Calculated properties

With r²SCAN, we obtain for cubic LaYInGa (space group F$\bar{4}$3m) an average Bader volume of La of 24.8 Å3, an average Bader volume of Y of 18.8 Å3, an average Bader volume of In of 33.8 Å3 and an average Bader volume of Ga of 30.2 Å3.